DFT results

SiO2 [Fd-3m], uniaxial strain ∥ [001]: +3.6%
functional: GLLB-SC
remark: doubtful
hole eff. mass (directional harmonic avg.): 1.706 m_0